Calculated properties

Task: estimate the r2SCAN+rVV10 result for a Co$_2$MnSi(110)/NdOCl(001) stack.
Answer: shortest distance across 2.72 Å and interface dipole 0.623 eV

Q: What does r2SCAN+rVV10 give for a CaF$_2$(110)/CuInS$_2$(110) stack?
A: The work of separation is 0.764 J/m², the shortest distance across is 2.15 Å and the interface dipole is -1.98 eV.

Q: What does r2SCAN+rVV10 give for an InAs(110)/As$_2$Te$_3$(201) stack?
A: The work of separation is 0.293 J/m², the shortest distance across is 3.03 Å and the interface dipole is 0.340 eV.

Q: What does r2SCAN+rVV10 with HSE06 band edges give for a NiB(010) contact to Si$_2$N$_2$O(010) (remark: this method failed a lab check: a barrier's change between two metals on one substrate)?
A: The electron barrier is 4.34 eV and the hole barrier is 2.31 eV.